Compound & Symmetry & Case & Method & Result \\
\hline
Al$_3$CuNi$_2$ & P4/mmm & - & DFT-LDA & density of electronic states g(E) within roughly 0.2 eV on either side of the Fermi level 0.316 states/eV per atom \\
Cl$_6$LiNa$_2$Tl & R3 & neutral vacant Tl site (VTl), 40-atom cell & r2SCAN meta-GGA & total magnetic moment per cell 3 μ_B; largest single-site spin moment (m$_{max}$) 0.438 μ_B \\
Al$_3$GaS$_2$Se$_2$Te$_2$ & P1 & - & SevenNet-0 (machine-learned potential) & mean atomic volume 28 A^3/atom \\
MgPdZnZr & F-43m & (110) surface plane, 9.2 Å film & r²SCAN+SOC & calculated band-gap energy 0.0 eV \\
TaNbN & P-3m1 & Zr substituting for Nb, 1 in 8 & HSE06 hybrid DFT & ΔE$_{sub}$ -0.6 eV \\
Cu$_2$LiSi & Fm-3m & Fe-on-Cu substitution (FeCu), 1 in 16 & DFT (PBEsol) & ΔE$_{sub}$ 0.2 eV \\
1T-NbS2 & P-3m1 & N substituting for S, 1 in 18 & r²SCAN+D3(BJ) & unit cell dimension a 3.368 Å; unit-cell parameter c 5.880 Å; average nearest-neighbor distance at the 3-coordinate dopant site 2.000 Å; change in average atomic volume -0.062 % \\
CGaMo$_2$ MAX phase & - & Cd-on-Ga substitution (CdGa), 1 in 8 & r2SCAN meta-GGA & unit cell dimension a 3.054 Å; unit-cell parameter c 13.24 Å; average nearest-neighbor distance at the 12-coordinate dopant site 2.960 Å; change in average atomic volume 0.989 % \\
gamma-CuTi-type AgTi & - & Fe-on-Ag substitution (FeAg), 1 in 16 & DFT (PBEsol) & ΔE$_{sub}$ 1.1 eV \\
Au$_2$Ga$_2$MgSr & P-3m1 & (10-10) surface plane, 15.4 Å film & r2SCAN meta-GGA & work function φ 4.3 eV \\
Cd$_3$Te$_4$Zn & Pmc2$_1$ & (110) surface plane, 8.6 Å film & r²SCAN+rVV10 & CBM depth below vacuum 3.6 eV \\
Ge$_2$V & P6$_2$22 & (11-20) surface plane, 6.3 Å film & DFT (PBEsol) & density of electronic states g(E) within roughly 0.2 eV on either side of the Fermi level 0.643 states/eV per atom \\